Simulation summary

[r²SCAN+rVV10] Br/Si(100)-(2×1) (1 ML, one Br per dimer atom), surface Br atom (bonded to In of the adsorbate; 3.0 Å above the adsorbate-free surface's top heavy atom) beside reacted InMe3 (split into C2H6BrIn (with Br from the slab, with no bond to the surface) and CH3 (on Si)), surface coverage 0.85 nm⁻² (remark: other products may be lower): interatomic distance of the Br-In bond (substrate to adsorbate) = 2.54 Å